First-principles data

XeF₂ adsorbed on the hydroxylated (10-10) surface of wurtzite ZnO carrying 3.0 terminal OH, 3.0 bridging OH and 3.0 H₂O per nm² (coverage 0.75 per nm², reacted: split into Xe (unbound) and 2 × F (on Zn), 2 Xe-F bonds opened) was studied in RPBE-D3//r²SCAN+rVV10 (remark: not checked against measurements; other products may be lower), where its reactive adsorption energy from the gas (negative if exothermic) equals -1.49 eV.

AlCl3 adsorbed on hydroxylated β-Ga2O3(010), with 5.8 terminal OH and 5.8 bridging OH per nm² (coverage 0.73 per nm², reacted: split into AlCl2 (on O) and Cl (on Ga), 1 Al-Cl bond opened) was studied in RPBE-D3//r²SCAN+rVV10 (remark: not checked against measurements; counts from the monomer, though the vapour can be largely dimers; other products may be lower), where its reactive adsorption energy from the gas (negative if exothermic) equals -2.56 eV.

tBuCOOH adsorbed on α-cristobalite SiO2(101) with 2.4 OSiMe3 and 2.4 OH per nm² (coverage 0.61 per nm², reacted: C6H13O2 (with CH3 from the surface, on Si)) was studied in ωB97M-V//r²SCAN+rVV10 (remark: not checked against measurements; one of several forms of this termination; other products may be lower), where its reactive adsorption energy from the gas (negative if exothermic) equals -1.47 eV.

Within RPBE-D3//r²SCAN+rVV10, hexafluorobutadiene adsorbed on Si0.5Ge0.5(100)-(2×1), with one H on each dimer atom (coverage 0.82 per nm², reacted: 1 of its C on 1 Ge, 1 of its C on 1 Si, inserted into a surface bond, and in the surface 1 Ge-Si bond opened) (remark: not checked against measurements; one random arrangement of the alloy; other products may be lower) is found to have a reactive adsorption energy from the gas (negative if exothermic) of -0.57 eV.